First-principles data

We ran DFT (r2SCAN) on Pb on the Ti site (8-fold site) in Ti5Si3 (titanium silicide) in P63/mcm, no. 193 (1 in 30) and found that its lattice constant a is 7.476 angstrom, its lattice parameter c is 5.146 angstrom, its average distance from the dopant site to its 8 nearest neighbors is 2.743 angstrom and its ΔV_atom/V_atom is 1.512 %.
We ran hybrid DFT (HSE06) on InGa3Al2AsSb5 in P1, no. 1 and found that its ΔHf is -0.3 eV/atom.
We ran hybrid DFT (HSE06) on a neutral Ge monovacancy in PdAl6Ge2 (palladium aluminum germanide) in P31m, no. 157 (27-atom cell, from the pure elements) (remark: doubtful: it includes the strain energy of another functional's geometry) and found that its formation enthalpy is 0.6 eV.
We ran hybrid DFT (HSE06) on intermetallic RhPt2Zn(10-10) in R-3m, no. 166 (7.9 Å film) (remark: doubtful) and found that its net spin moment is 0.4 μ_B/atom.
We ran DFT (PBEsol) on the (010) surface of HfNiGe in Pnma (7.7 Å film) and found that its workfunction is 4.4 eV.
We ran DFT (LDA) on the (100) facet of LiO3 (lithium oxide) in Imm2, no. 44 (5.4 Å film) and found that its electron affinity is 5.0 eV.
When intermetallic Rh4Cu(10-11) in R-3m, no. 166 (6.9 Å film) is calculated with PET-OMAD-S (machine-learned potential), the surface energy per unit area is 2.5 J m-2.
We ran PBEsol+D3(BJ) on ordered AlP0.5As0.5(100) in Pmn21, no. 31 (9.8 Å film) and found that its electron affinity is 3.8 eV.
When a neutral Rh monovacancy in intermetallic TiRhCoIn in I-4m2, no. 119 (32-atom cell) is calculated with DFT (r2SCAN), the electronic DOS in a window of about ±0.4 eV centered on the Fermi energy is 0.376 states/eV per atom, the spin polarization near the Fermi level is 1.65 %, the net spin magnetization integrated over the cell is 0.552 Bohr magnetons and the maximum atom-resolved spin moment is 1.582 Bohr magnetons.
We ran LDA+U on Co substituting for Ca in CaV2O5 in P21/m (1 in 4) and found that its net spin magnetization integrated over the cell is 3 Bohr magnetons and its maximum atom-resolved spin moment is 2.627 Bohr magnetons.
When intermetallic V5GaAl2 in I4/mmm, no. 139 is calculated with DFT (PBEsol) (remark: without LO-TO splitting), the highest Γ-point phonon frequency is 424 cm^-1.
When intermetallic MoRu7(11-20) in P-6m2, no. 187 (6.8 Å film) is calculated with r2SCAN+SOC, the workfunction is 4.4 eV.
We ran DFT (PBEsol) on intermetallic Sc2Ni3Zn in P63/mmc, no. 194 (remark: without LO-TO splitting) and found that its highest Γ-point phonon frequency is 313 cm^-1.
We ran hybrid DFT (HSE06) on the (010) surface of HgZn4SeTe4 in Cm (4.3 Å film) and found that its average nearest-neighbor distance is 2.531 angstrom, its z_max − z_min of the slab's atomic positions is 3.124 angstrom and its shortest nearest-neighbor distance is 2.386 angstrom.
When ZrSnSe4 (zirconium tin selenide) in Pmn21, no. 31 is calculated with r2SCAN+D3(BJ), the calculated highest occupied to lowest unoccupied eigenvalue gap is 0.000 eV.
When intermetallic SrRhGa6 in P4/mmm, no. 123 is calculated with OFR2, the electronic DOS in a window of about ±0.4 eV centered on the Fermi energy is 0.341 states/eV per atom.